Within PBEsol, monoclinic In<sub>2</sub>GaAlSb<sub>4</sub> (indium gallium aluminum antimonide) (Cm, no. 8) is found to have a formation enthalpy of -0.07 eV per atom.
tetragonal Pd<sub>2</sub>Zr<sub>2</sub>Hf<sub>2</sub>AgMg (P4mm, no. 99) (SL with (m, n) = (2, 2)) was studied in PET-MAD-S 1.6 (machine-learned potential), where its formation enthalpy equals -0.38 eV per atom.
Within rVV10, tetragonal Sc-Fe-Ru-Co compound Sc<sub>8</sub>FeRuCo<sub>2</sub> (P422, no. 89) (SL with (m, n) = (1, 1)) (remark: doubtful: it includes the strain energy of another functional's geometry) is found to have a formation enthalpy of -0.27 eV per atom.
LiNbO3-type ZnGeO3 (R3c) was studied in RPA@r²SCAN, where its formation enthalpy equals -1.77 eV per atom.
orthorhombic La-Pd-Al compound LaPdAl<sub>2</sub> (Cmcm, no. 63) was studied in r²SCAN-L (remark: doubtful: it includes the strain energy of another functional's geometry), where its formation enthalpy equals -0.75 eV per atom.
cubic Zr-Tl compound ZrTl<sub>6</sub> (Fm-3m, no. 225) was studied in r²SCAN+rVV10+SOC (remark: doubtful: it includes the strain energy of another functional's geometry), where its formation enthalpy equals 0.04 eV per atom.
orthorhombic Mg<sub>2</sub>SrAsP (Cmmm, no. 65) (SL with (m, n) = (1, 1)) was studied in LDA (remark: doubtful: it includes the strain energy of another functional's geometry), where its formation enthalpy equals -0.87 eV per atom.
Within LDA, hexagonal V-Sn compound VSn (P6/mmm, no. 191) (remark: doubtful: it includes the strain energy of another functional's geometry) is found to have a formation enthalpy of -0.07 eV per atom.
Within HSE06, cubic Mg-Zr-Ni compound MgZrNi<sub>4</sub> (F-43m, no. 216) (remark: doubtful: it includes the strain energy of another functional's geometry) is found to have a formation enthalpy of -0.33 eV per atom.
Within r2SCAN, orthorhombic indium niobate (P2<sub>1</sub>2<sub>1</sub>2, no. 18) is found to have a formation enthalpy of -2.42 eV per atom.
Within PET-MAD-S 1.6 (machine-learned potential), monoclinic SnSc<sub>4</sub>GeS<sub>2</sub> (P2/c, no. 13) (SL with (m, n) = (2, 2)) is found to have a formation enthalpy of -1.42 eV per atom.
MgTaPtAu (P4mm) (1 + 1 superlattice) was studied in PBEsol, where its formation enthalpy equals -0.51 eV per atom.